When perovskite-phase BaZrO3 with Ga occupying 1 of the Zr sites and F occupying 1 of the O sites in 8 formula units (most stable configuration found, fully relaxed, P4 symmetry, pseudocubic a ≤ b ≤ c) is calculated with PBEsol on r²SCAN+rVV10 geometries (remark: not checked against measurements), the mean Z*aa(F) is -1.39 e, the mean Born charge of fluorine in the b direction is -1.39 e and the average Born effective charge of F along the c axis is -2.33 e.

When perovskite SrZrO3 with 1 In for Zr and 1 F for O in 8 formula units (lowest arrangement found, stress-free, space group P1, pseudocubic axes a ≤ b ≤ c) is calculated with PBEsol on r²SCAN+rVV10 geometries (remark: not checked against measurements), the mean Z*aa(F) is -1.35 e, the mean Born charge of fluorine in the b direction is -1.24 e and the average Born effective charge of F along the c axis is -2.26 e.